r²SCAN run on Ga1 Na1 O4 Si1 (space group P63, hexagonal) (remark: signs depend on the cell's orientation) finished: second-order nonlinear coefficient d33 = 0.27 pm/V, second-order nonlinear coefficient d31 = 0.02 pm/V
r²SCAN run on half-Heusler HfPdSn (space group F-43m, cubic) (remark: signs depend on the cell's orientation) finished: second-order nonlinear coefficient d14 = -126 pm/V
r²SCAN run on dittmarite-type KMgPO4·H2O (remark: signs depend on the cell's orientation) finished: second-order nonlinear coefficient d33 = 1.16 pm/V, second-order nonlinear coefficient d31 = -0.37 pm/V, second-order nonlinear coefficient d32 = -0.21 pm/V
r²SCAN run on As3 Be2 Ge2 P1 (space group C2, monoclinic) (remark: signs depend on the cell's orientation) finished: second-order nonlinear coefficient d16 = -40.5 pm/V, second-order nonlinear coefficient d14 = 30.5 pm/V, second-order nonlinear coefficient d23 = 28.1 pm/V, second-order nonlinear coefficient d22 = -6.82 pm/V
r²SCAN run on Ba1 Cu2 S3 Se1 Si1 (space group P1, triclinic) (remark: signs depend on the cell's orientation) finished: second-order nonlinear coefficient d22 = 18.0 pm/V, second-order nonlinear coefficient d23 = -11.7 pm/V, second-order nonlinear coefficient d16 = 9.33 pm/V, second-order nonlinear coefficient d11 = 7.69 pm/V, second-order nonlinear coefficient d13 = -6.72 pm/V, second-order nonlinear coefficient d31 = -4.73 pm/V
r²SCAN run on Hf1 S1 Se1 (space group P3m1, trigonal) (remark: signs depend on the cell's orientation) finished: second-order nonlinear coefficient d22 = 53.7 pm/V, second-order nonlinear coefficient d31 = 14.9 pm/V, second-order nonlinear coefficient d33 = -10.2 pm/V
r²SCAN run on Ca3 O7 Si2 (space group Ima2, orthorhombic) (remark: signs depend on the cell's orientation) finished: second-order nonlinear coefficient d33 = 0.46 pm/V, second-order nonlinear coefficient d32 = -0.17 pm/V, second-order nonlinear coefficient d31 = -0.16 pm/V
r²SCAN run on MgHg2CdTe4 (space group I-42m) (remark: signs depend on the cell's orientation) finished: second-order nonlinear coefficient d14 = 143 pm/V
r²SCAN run on Ba6AsP3 (space group R3) (remark: signs depend on the cell's orientation) finished: second-order nonlinear coefficient d33 = -4.54 pm/V, second-order nonlinear coefficient d31 = -1.92 pm/V, second-order nonlinear coefficient d22 = -1.49 pm/V, second-order nonlinear coefficient d11 = -0.65 pm/V
r²SCAN run on Ga2 S1 Se2 (space group Cc, monoclinic) (remark: signs depend on the cell's orientation) finished: second-order nonlinear coefficient d33 = -38.1 pm/V, second-order nonlinear coefficient d31 = 12.0 pm/V, second-order nonlinear coefficient d32 = 9.47 pm/V, second-order nonlinear coefficient d11 = -2.50 pm/V, second-order nonlinear coefficient d13 = -1.34 pm/V, second-order nonlinear coefficient d12 = -1.17 pm/V
r²SCAN run on Ba1 O1 Te1 Zn1 (space group P63mc, hexagonal) (remark: signs depend on the cell's orientation) finished: second-order nonlinear coefficient d33 = -5.84 pm/V, second-order nonlinear coefficient d31 = 0.64 pm/V
r²SCAN run on DyAl3Cl12 (space group P3112) (remark: signs depend on the cell's orientation) finished: second-order nonlinear coefficient d22 = -0.16 pm/V
r²SCAN run on BeCdSi2P4 (space group I-4) (remark: signs depend on the cell's orientation) finished: second-order nonlinear coefficient d14 = -50.6 pm/V, second-order nonlinear coefficient d31 = -3.01 pm/V
r²SCAN run on Ba1 Ge2 Hf1 O7 (space group C2, monoclinic) (remark: signs depend on the cell's orientation) finished: second-order nonlinear coefficient d22 = -0.74 pm/V, second-order nonlinear coefficient d23 = 0.73 pm/V, second-order nonlinear coefficient d14 = -0.72 pm/V, second-order nonlinear coefficient d16 = -0.31 pm/V
r²SCAN run on Be1 Hg1 S2 (space group I-42d, tetragonal) (remark: signs depend on the cell's orientation) finished: second-order nonlinear coefficient d14 = 27.0 pm/V
r²SCAN run on Al5P3Se3 (space group Pmm2) (remark: signs depend on the cell's orientation) finished: second-order nonlinear coefficient d32 = 15.8 pm/V, second-order nonlinear coefficient d31 = -13.6 pm/V, second-order nonlinear coefficient d33 = -3.85 pm/V